DFT results

crystal; space group; system; experiment; theory; remark; surface energy [J/m2]
monoclinic GaIn3P2As2(010) surface; No. 8; t_film = 10.4 Å; -; PBEsol; -; 0.6
rock-salt PbTe(110) surface; -; t_film = 7.0 Å; -; WC; doubtful: it includes the strain energy of another functional's geometry; 0.5
tetragonal ordered Rb0.5K0.5Cl(110) surface; No. 123; t_film = 12.5 Å; -; PBE; doubtful: it includes the strain energy of another functional's geometry; 0.1
beta-MoGe2; I4/mmm; (101) surface, 15.5 Å film; -; r2SCAN; doubtful: it includes the strain energy of another functional's geometry; 1.6
monoclinic AgAu4(001) surface; No. 12; t_film = 6.1 Å; -; PBE; doubtful: it includes the strain energy of another functional's geometry; 0.8
tetragonal WLi4O4(101) surface; No. 87; t_film = 5.8 Å; -; SevenNet-0+D3(BJ) (machine-learned potential); -; 0.6
wurtzite InSb; P63mc; (10-10) surface, 12.1 Å film; -; WC; doubtful: it includes the strain energy of another functional's geometry; 0.4
anatase-type ZrO2(001) surface; -; t_film = 10.7 Å; ZrO2 (amorphous): mean surface energy = 0.7 J/m² (surface enthalpy, derived from experimental data); PET-OMAD-S (machine-learned potential); -; 1.2